DFT results

Task: estimate the r2SCAN meta-GGA result for neutral Hf on the Sb site (Hf_Sb) in Hf5CuSb3 (P6_3/mcm, hexagonal) (supercell of 36 atoms).
Answer: average outward displacement of the defect's nearest neighbors 0.022 Å and maximum change in position of a host atom 0.179 Å